Simulation summary

LC-ωPBE-D3(BJ)/SMD//B3LYP-D4 gives the silicon nitride wet-etch step in which water, aided by H3PO4, cleaves the Si-N bond of the model cluster Si(NH2)F2-NH2 in aqueous solution (with 3 extra explicit water molecules and 1 M etchant, via an associative route) (remark: this method missed its lab check) a ΔG of the first intermediate (adduct) vs. separated reactants at 25 °C of -31.8 kJ/mol.
r²SCAN-D4/SMD//B3LYP-D4 predicts that the aqueous cleavage of the Si-Si bond of SiH2(OH)-Si(SiH3)2GeH3 (a cluster model of SiGe) by HF2⁻ (3 further explicit waters, etchant at 1 mol/L, associative path) (remark: this method missed its lab check) has a ΔG of the first intermediate (adduct) vs. separated reactants at 25 °C of 31.9 kJ/mol, a free energy of intermediate 2, with the bond cleaved and a new group on the centre, relative to the isolated reactants at 25 °C of 16.2 kJ/mol and a Gibbs free energy of TS3 (H transfer) relative to the separated reactants at 25 °C of 20.7 kJ/mol.
r²SCAN-D4/SMD//B3LYP-D4 gives the aqueous cleavage of the Si-N bond of SiF3-N(SiH3)2 (a cluster model of silicon nitride) by F⁻ (2 further explicit waters, etchant at 1 mol/L, associative path) (remark: this method missed its lab check) a ΔG of the first intermediate (adduct) vs. separated reactants at 25 °C of -47.3 kJ/mol, a ΔG‡(TS2) with respect to the separated reactants for Si–O bond formation at 25 °C of -23.8 kJ/mol, a ΔG(IM2) relative to isolated reactants (adduct, T = 25 °C) of -29.3 kJ/mol, a G(TS3, 2 H transfers) − ΣG(isolated reactants) at 25 °C of -7.6 kJ/mol, a free energy of adduct intermediate IM3 with respect to the isolated reactants at 25 °C of -49.0 kJ/mol and a free energy of the Si–N bond-breaking transition state TS4 relative to the isolated reactants at 25 °C of -48.3 kJ/mol.
r²SCAN-D4/SMD//B3LYP-D4 predicts that the aqueous cleavage of the Si-Si bond of Si(OH)3-SiH2OH (a cluster model of silicon) by F⁻ (3 further explicit waters, etchant at 1 mol/L, associative path) (remark: this method missed its lab check) has a ΔG of the first intermediate (adduct) vs. separated reactants at 25 °C of 14.1 kJ/mol, a free energy of intermediate 2, with the bond cleaved and a new group on the centre, relative to the isolated reactants at 25 °C of 21.3 kJ/mol and a Gibbs free energy of TS3 (H transfer) relative to the separated reactants at 25 °C of 15.9 kJ/mol.